DFT results

bare Si(100) p(2×2) surface with tilted dimers, C atom (bonded to 3 H and C; one of 2 alike) of intact adsorbed HNEt2, surface concentration Γ = 0.85 nm⁻² / HSE06 ΔSCF on r2SCAN+rVV10 geometries (remark: not checked against measurements) / core-level C 1s binding-energy shift (relative to C bonded to 3 H and C in gaseous HNEt2): 0.09 eV